First-principles data

1. near-interface Si dangling bond (two O and one Ge back-bonds) at SiO2/Ge(001), 1.1 Å into the amorphous SiO2 from interface 2, total charge 0, reaction: Si• + HCl → Si-Cl + H: RPBE (remark: one path at one site in one model; not checked against measurements) EIS − E(DB⁰) − E(HCl, gas) 1.22 eV, TS energy referenced to the separated reactants, neutral dangling bond and gas-phase HCl 1.54 eV, reaction energy ΔEr with non-interacting reactants and non-interacting products 0.92 eV
2. a Ga dangling bond (backed by three As) near the interface of HfO2 on GaAs(110), 1.0 Å into the GaAs from interface 2, the lower (110) face of GaAs against HfO2, total charge 0, reaction: Ga• + HCl → Ga-Cl + H: RPBE (remark: one path at one site in one model; the released atom ends up bonded, not free; not checked against measurements) EIS − E(DB⁰) − E(HCl, gas) 1.91 eV, TS energy referenced to the separated reactants, neutral dangling bond and gas-phase HCl 2.09 eV, relative energy of the final state (zero: separated neutral dangling bond and HCl gas molecule) 1.07 eV